Formula  Space group  Case  Method  Result
211 MAX phase vanadium aluminum carbide  -  evaluated at temperature T = 300 K  r2SCAN meta-GGA  median group speed of heat-carrying modes in the direction of poorest heat conduction 2.1 km/s; median τ of heat-carrying phonons along the direction of lowest κ 22 ps
Ta2PdSe2S4  C2/m  evaluated at temperature T = 600 K  r2SCAN+rVV10  median group speed of heat-carrying modes in the direction of poorest heat conduction 1.1 km/s; median τ of heat-carrying phonons along the direction of lowest κ 40 ps
Ba2CaCu2ZnO6  P4/mmm  evaluated at temperature T = 300 K  r2SCAN meta-GGA  median group speed of heat-carrying modes in the direction of poorest heat conduction 2.4 km/s; median τ of heat-carrying phonons along the direction of lowest κ 23 ps
MnGa2TeO8  Cmmm  at 600 K  r2SCAN+U  median group speed of heat-carrying modes in the direction of poorest heat conduction 2.8 km/s; median τ of heat-carrying phonons along the direction of lowest κ 4.3 ps
PtGeO4  C2/m  evaluated at temperature T = 600 K  r2SCAN+rVV10  median speed of heat-carrying phonons along the highest-κ direction 3.4 km/s; median heat-carrier lifetime in the most thermally conductive direction 10 ps
Ga2Al2GeO8  C2/m  evaluated at temperature T = 600 K  r2SCAN meta-GGA  median speed of heat-carrying phonons along the highest-κ direction 3.2 km/s; median heat-carrier lifetime in the most thermally conductive direction 4.3 ps
SrY2O4 (strontium yttrium oxide)  Pnma  evaluated at temperature T = 600 K  r2SCAN meta-GGA  median group speed of heat-carrying modes in the direction of poorest heat conduction 2.4 km/s; median τ of heat-carrying phonons along the direction of lowest κ 5.6 ps
MgHgSe2 (magnesium mercury selenide)  Pmn21  evaluated at temperature T = 300 K  r2SCAN+rVV10  median group speed of heat-carrying modes in the direction of poorest heat conduction 0.89 km/s; median τ of heat-carrying phonons along the direction of lowest κ 5.2 ps
CuBr2 (copper(II) bromide)  C2/m  evaluated at temperature T = 300 K  r2SCAN+rVV10  median speed of heat-carrying phonons along the highest-κ direction 2.8 km/s; median heat-carrier lifetime in the most thermally conductive direction 6.4 ps
MgSiO3 post-perovskite  Cmcm  at 300 K  r2SCAN meta-GGA  median speed of heat-carrying phonons along the highest-κ direction 4.7 km/s; median heat-carrier lifetime in the most thermally conductive direction 1.7 ps
Rb2Pd3S4 (rubidium palladium sulfide)  Fmmm  evaluated at temperature T = 300 K  r2SCAN meta-GGA  median group speed of heat-carrying modes in the direction of poorest heat conduction 0.95 km/s; median τ of heat-carrying phonons along the direction of lowest κ 11 ps
K2LiCoH6  P-3m1  at 300 K  r2SCAN meta-GGA  median group speed of heat-carrying modes in the direction of poorest heat conduction 1.8 km/s; median τ of heat-carrying phonons along the direction of lowest κ 8.7 ps
Zr2Se3S3  Pm  evaluated at temperature T = 300 K  r2SCAN+rVV10  median speed of heat-carrying phonons along the highest-κ direction 2.2 km/s; median heat-carrier lifetime in the most thermally conductive direction 19 ps
MgPSe2S  C2/m  at 600 K  r2SCAN+rVV10  median speed of heat-carrying phonons along the highest-κ direction 2.6 km/s; median heat-carrier lifetime in the most thermally conductive direction 8.5 ps
ScGaS3 (scandium gallium sulfide)  Pnma  evaluated at temperature T = 300 K  r2SCAN meta-GGA  median group speed of heat-carrying modes in the direction of poorest heat conduction 2.0 km/s; median τ of heat-carrying phonons along the direction of lowest κ 67 ps
Sr2Cu(BO3)2  C2/m  evaluated at temperature T = 300 K  r2SCAN meta-GGA  median speed of heat-carrying phonons along the highest-κ direction 2.6 km/s; median heat-carrier lifetime in the most thermally conductive direction 2.0 ps
Mn2TeS6  C2/m  evaluated at temperature T = 300 K  r2SCAN+rVV10  median group speed of heat-carrying modes in the direction of poorest heat conduction 1.7 km/s; median τ of heat-carrying phonons along the direction of lowest κ 43 ps
AgGa(SeO4)2  C2/m  evaluated at temperature T = 300 K  r2SCAN meta-GGA  median speed of heat-carrying phonons along the highest-κ direction 1.9 km/s; median heat-carrier lifetime in the most thermally conductive direction 0.79 ps
CaNiPd3O8 (calcium nickel palladium oxide)  R-3m  evaluated at temperature T = 600 K  r2SCAN+U  median speed of heat-carrying phonons along the highest-κ direction 3.2 km/s; median heat-carrier lifetime in the most thermally conductive direction 7.2 ps
CoCrS2 (cobalt chromium sulfide)  P-4m2  evaluated at temperature T = 600 K  r2SCAN+rVV10  median group speed of heat-carrying modes in the direction of poorest heat conduction 1.1 km/s; median τ of heat-carrying phonons along the direction of lowest κ 23 ps
K2TiO3 (potassium metatitanate)  Cmcm  evaluated at temperature T = 300 K  r2SCAN meta-GGA  median group speed of heat-carrying modes in the direction of poorest heat conduction 2.2 km/s; median τ of heat-carrying phonons along the direction of lowest κ 1.6 ps
PrB2O4Cl  P-1  evaluated at temperature T = 600 K  r2SCAN meta-GGA  median group speed of heat-carrying modes in the direction of poorest heat conduction 2.3 km/s; median τ of heat-carrying phonons along the direction of lowest κ 2.6 ps
RbKCa2Sb2  P4mm  at 300 K  r2SCAN+rVV10  median speed of heat-carrying phonons along the highest-κ direction 1.4 km/s; median heat-carrier lifetime in the most thermally conductive direction 5.9 ps
NaLuS2 (sodium lutetium sulfide)  R-3m  evaluated at temperature T = 600 K  r2SCAN meta-GGA  median speed of heat-carrying phonons along the highest-κ direction 1.6 km/s; median heat-carrier lifetime in the most thermally conductive direction 4.3 ps
CdGa4P4S  R3m  evaluated at temperature T = 300 K  r2SCAN meta-GGA  median speed of heat-carrying phonons along the highest-κ direction 2.1 km/s; median heat-carrier lifetime in the most thermally conductive direction 49 ps
SmCrS3  Pnma  at 300 K  r2SCAN meta-GGA  median speed of heat-carrying phonons along the highest-κ direction 2.0 km/s; median heat-carrier lifetime in the most thermally conductive direction 6.3 ps
MoO3  P63/m  at 300 K  r2SCAN meta-GGA  median group speed of heat-carrying modes in the direction of poorest heat conduction 1.8 km/s; median τ of heat-carrying phonons along the direction of lowest κ 27 ps
Ca2Bi2Se5  P-3m1  at 300 K  r2SCAN+rVV10  median speed of heat-carrying phonons along the highest-κ direction 1.3 km/s; median heat-carrier lifetime in the most thermally conductive direction 12 ps
PbVO3Cl  Pnma  at 300 K  r2SCAN+rVV10  median speed of heat-carrying phonons along the highest-κ direction 3.7 km/s; median heat-carrier lifetime in the most thermally conductive direction 0.81 ps
CsLaCdTe3 (cesium lanthanum cadmium telluride)  Cmcm  evaluated at temperature T = 300 K  r2SCAN+rVV10  median group speed of heat-carrying modes in the direction of poorest heat conduction 0.75 km/s; median τ of heat-carrying phonons along the direction of lowest κ 14 ps
NbP2S8  P-4n2  evaluated at temperature T = 300 K  r2SCAN meta-GGA  median group speed of heat-carrying modes in the direction of poorest heat conduction 0.97 km/s; median τ of heat-carrying phonons along the direction of lowest κ 30 ps
CuTaO3 (copper tantalum oxide)  C2/m  evaluated at temperature T = 600 K  r2SCAN meta-GGA  median group speed of heat-carrying modes in the direction of poorest heat conduction 1.1 km/s; median τ of heat-carrying phonons along the direction of lowest κ 5.9 ps